compound	system	theory	remark	result
surface reaction BH$_3$* → BH$_2$* + H* over Rh(111) in the presence of 1.9 adsorbed acac groups per nm²	1.57 nm² cell, acac: acetylacetonate	RPBE//rev-vdW-DF2	any barrier to entering the layer is left out	saddle-point energy with respect to the gaseous reactant -1.67 eV
the reaction Mo(CH2CHCH2)Cp(CO)2* → MoCp(CO)2* + CH2CHCH2* on Mo(321) precovered with 1.8 CH2CHCH2 per nm²	1.67 nm² cell	r²SCAN+rVV10//rev-vdW-DF2	the same calculation in rev-vdW-DF2 missed its lab check on clean surfaces' barriers; the barrier may be far too high, as the path may not begin at the reactant's lowest pose; the layer rearranges into a higher form than its reference, and a lower one may exist; the search may have missed a lower arrangement of the layer; the saddle is mainly another motion than the bond's breaking	saddle-point energy with respect to the gaseous reactant -4.78 eV
the reaction HCOOH* → HCO* + OH* on Ru(10-15) precovered with 1.2 dmbd per nm²	1.69 nm² cell, dmbd: 2,3-dimethylbutadiene	optB88-vdW//rev-vdW-DF2	the same calculation in rev-vdW-DF2 missed its lab check on clean surfaces' barriers; any barrier to entering the layer is left out	saddle-point energy with respect to the gaseous reactant -0.98 eV
reaction Al(N(CH3)2)3* → Al(N(CH3)2)2* + N(CH3)2* on Al/Ni-terminated NiAl(110) precovered with 1.2 iPr-dad per nm²	1.64 nm² cell, iPr-dad: 1,4-diisopropyl-1,4-diazabutadiene	r²SCAN+rVV10//rev-vdW-DF2	the same calculation in rev-vdW-DF2 missed its lab check on clean surfaces' barriers; any barrier to entering the layer is left out	saddle-point energy with respect to the gaseous reactant -1.46 eV
reaction Ru(acac)2(CO)2* → Ru(acac)(CO)2* + acac* on Al-terminated RuAl(100) precovered with 1.9 CH3CH(CH2)CH3 per nm²	1.61 nm² cell, acac: acetylacetonate	optB88-vdW//rev-vdW-DF2	the same calculation in rev-vdW-DF2 missed its lab check on clean surfaces' barriers; any barrier to entering the layer is left out	saddle-point energy with respect to the gaseous reactant -4.75 eV
Al(C$_2$H$_5$)$_3$(ads) → Al(C$_2$H$_5$)$_2$(ads) + C$_2$H$_5$(ads) on Al$_3$Ti(110) (Al termination, Br precoverage 7.1 nm⁻²)	A = 1.4 nm²	rev-vdW-DF2	this method missed its lab check on clean surfaces' barriers; the layer has a lower arrangement that the search missed; the surface itself rearranges; the search may have missed a lower arrangement of the layer; may include a further rebuilding of the surface; only an estimate, as no saddle converged	saddle-point energy with respect to the gaseous reactant 0.65 eV
reaction Ir(cod)(Cp)* → Ir(cyclo[CCHCHCHCH])(cod)* + H* on Ir(211) precovered with 7.7 CO per nm²	1.82 nm² cell, cod: 1,5-cyclooctadiene	r²SCAN+rVV10//rev-vdW-DF2	the same calculation in rev-vdW-DF2 missed its lab check on clean surfaces' barriers; the saddle has no imaginary mode on a rigid slab; the barrier may be too low, as DFT didn't follow the whole path; any barrier to entering the layer is left out	saddle-point energy with respect to the gaseous reactant -1.17 eV
the reaction MoOCl4* → MoOCl3* + Cl* on Si-terminated Mo3Si(110) precovered with 5.2 I per nm²	1.35 nm² cell	rev-vdW-DF2	this method missed its lab check on clean surfaces' barriers; any barrier to entering the layer is left out; only an estimate, as no saddle converged	saddle-point energy with respect to the gaseous reactant -1.73 eV
the reaction SiH3Cl* → SiH3* + Cl* on Si-terminated NiSi2(111) precovered with 1.7 PF3 per nm²	1.15 nm² cell	r²SCAN+rVV10//rev-vdW-DF2	the same calculation in rev-vdW-DF2 missed its lab check on clean surfaces' barriers; any barrier to entering the layer is left out; only an estimate, as no saddle converged	saddle-point energy with respect to the gaseous reactant 0.15 eV
AlI$_3$(ad) → AlI$_2$(ad) + I(ad) on Al/Ir-terminated IrAl(110) precovered with 3.9 × 10¹⁴ Al atoms/cm²	A = 1.02 nm²	rev-vdW-DF2	this method missed its lab check on clean surfaces' barriers	saddle-point energy with respect to the gaseous reactant -2.38 eV; transition-state destabilisation relative to the clean surface, both energies referenced to the gas (positive = less stable) 0.85 eV
the reaction HF* → F* + H* on Si-terminated MnP-type RhSi(011) (axes b < a < c) precovered with 10.1 F per nm²	1.58 nm² cell	r²SCAN+rVV10//rev-vdW-DF2	the same calculation in rev-vdW-DF2 missed its lab check on clean surfaces' barriers; the layer has a lower arrangement that the search missed; the surface itself rearranges; counts from the reactant's rearranged layer; the top may be too high, as its layer is in a higher form than the reactant's; may include a further rebuilding of the surface; any barrier to entering the layer is left out	saddle-point energy with respect to the gaseous reactant -0.01 eV